Simulation summary

## Cu₂CdSiS₂Se₂(110) surface (Fmm2, No. 42), t_film = 5.5 Å
HSE06 results
theoretical bandgap energy: 2.43 eV

## Nb₃TeI₇ (P3m1, No. 156), isolated sheet, layer count 2
rev-vdW-DF2 results
remark: doubtful: the gap is so narrow that the bands may be crossed or inverted
theoretical bandgap energy: 0.14 eV

## Mo4Rh5Zn (P4/mmm), (110) surface, 5.8 Å film
HSE06 results
theoretical bandgap energy: 0.00 eV

## Sc₅BiSe₄(001) surface (Immm, No. 71), t_film = 9.7 Å
HSE06 results
theoretical bandgap energy: 0.00 eV

## Fe₇GaAl₄ (P3̄m1, No. 164)
HISS results
theoretical bandgap energy: 0.00 eV

## NbMo₃W₂CN₅ (Pm, No. 6)
MS-B86bl results
theoretical bandgap energy: 0.00 eV

## MgScZr₂, thin (110)-oriented layer, with a thickness of about 9 Å
HSE06 results
theoretical bandgap energy: 0.00 eV

## TmNi2P2 (I4/mmm)
HSE06 results
theoretical bandgap energy: 0.00 eV

## Ru3Ir (P63/mmc), (0001) surface, 8.6 Å film
HISS results
theoretical bandgap energy: 0.00 eV

## In₄TeSe₂S (P2/m, No. 10)
PBEsol+D3(BJ) results
theoretical bandgap energy: 0.46 eV

## Zn5Se3Te2 (R3m)
HSE06 results
theoretical bandgap energy: 1.38 eV

## MgBeSe₂(110) surface (I4̄2d, No. 122), t_film = 4.0 Å
HSE06 results
theoretical bandgap energy: 4.38 eV

## BaSrGeAs2 (P21)
HSE06 results
theoretical bandgap energy: 1.00 eV

## La₃IrNi₂Zn₃, thin (101̄0)-oriented layer, around 12 Å in thickness, indices relative to the ordered structure's axes, outermost La exchanged for Ce
PBEsol results
theoretical bandgap energy: 0.00 eV

## Mg₃S₂Se(100) surface (Immm, No. 71), t_film = 9.3 Å
HSE12s results
theoretical bandgap energy: 2.13 eV

## V₃Co₇(100) surface (C2/m, No. 12), t_film = 12.4 Å
EV93 results
remark: doubtful
theoretical bandgap energy: 0.00 eV

## MgVN₂(112̄0) surface (R3̄m, No. 166), t_film = 8.7 Å
SCAN+rVV10 results
theoretical bandgap energy: 0.00 eV

## Hg₂Zn₃Te₅ (R3m, No. 160)
PBEsol results
remark: doubtful: the gap is so narrow that the bands may be crossed or inverted
theoretical bandgap energy: 0.12 eV

## Ca₂AuGe₂(010) surface (C2/m, No. 12), t_film = 6.6 Å
r²SCAN results
theoretical bandgap energy: 0.00 eV

## Ta₂Ru₃Al (P4/mmm, No. 123)
HSE06 results
theoretical bandgap energy: 0.00 eV

## GaAlN₂(100) surface (Pca2₁, No. 29), t_film = 13.6 Å
LDA results
theoretical bandgap energy: 2.22 eV

## Nb₃Ge₂(100) surface (P4/mbm, No. 127), t_film = 3.4 Å
HSE03 results
theoretical bandgap energy: 0.00 eV

## Au4Ag3In2, (001) film, about 8 Å thick (on the ordered crystal's own axes), with Ni for the outermost Ag
r²SCAN results
theoretical bandgap energy: 0.00 eV

## CaIr2SiGe (P4/nmm), (100) surface, 8.3 Å film
PBEsol results
theoretical bandgap energy: 0.00 eV